Calculated properties

Crystal	Space group	Case	Method	Result
Al7Ni2Ru5	P4/mmm	-	PBEsol	lattice parameter a 2.973 Å; c-axis lattice parameter 20.29 Å
Ir2VNb	P4/mmm	-	r2SCAN	lattice parameter a 2.802 Å; c-axis lattice parameter 3.776 Å; mass density 14.80 g/cm³; mean nearest-neighbor separation 2.737 Å; mean interatomic distance between niobium and its 12 nearest neighbouring atoms 2.758 Å; mean interatomic distance between vanadium and its 12 nearest neighbouring atoms 2.758 Å
Hf6AgSb2	P-62m	-	r2SCAN	lattice parameter a 7.727 Å; c-axis lattice parameter 3.731 Å; mass density 12.24 g/cm³; mean nearest-neighbor separation 2.855 Å; minimum interatomic distance 2.709 Å
PtSnHfS6	P3m1	germanium replacing tin, 1 out of 4	HSE06+D3	lattice parameter a 3.572 Å; c-axis lattice parameter 17.32 Å; mean distance between the dopant and its 6 nearest neighbours 2.427 Å; relative change in volume per atom -1.368 %
SiO2	P1	iron replacing silicon (site 4 of 4), 1 out of 8	PBEsol	lattice parameter a 4.977 Å; cell parameter along the b axis 6.783 Å; c-axis lattice parameter 7.193 Å; mean distance between the dopant and its 4 nearest neighbours 1.767 Å; relative change in volume per atom 1.043 %
La2MnAuN	P4/mmm	-	r2SCAN	lattice parameter a 5.263 Å; c-axis lattice parameter 3.913 Å
Pb3Mg2S5	C2/m	-	r2SCAN	lattice parameter a 6.893 Å; cell parameter along the b axis 3.980 Å; c-axis lattice parameter 16.89 Å
InGeTe	R-3m	aluminum replacing indium, 1 out of 8	r2SCAN+D3(BJ)	lattice parameter a 4.180 Å; c-axis lattice parameter 36.64 Å; mean distance between the dopant and its 4 nearest neighbours 2.613 Å; relative change in volume per atom -1.292 %